According to r²SCAN+rVV10, the reaction O-H* + Mo(PhEt)2 → O-Mo(PhEt)(PhEt·H)* (Mo(PhEt)2 = bis(ethylbenzene)molybdenum) at a full inhibitor layer of acetic acid (bound by AcOH + OH* → C2H3O2* + H2O; 3.4 per nm²) on amorphous SiO$_2$ with 4.1 OH/nm² (cell footprint 1.45 nm²) (remark: a spectator ligand has slipped on or left its metal; one patch of a glass that a learned potential made; the slab has a lower form) has a r‡(H–C) for the reacting atoms of 2.14 Å, a r‡(Mo–O) for the reacting atoms of 3.29 Å, a r‡(O–H) for the reacting atoms of 1.54 Å and a r‡(Mo–C) for the reacting atoms of 2.26 Å.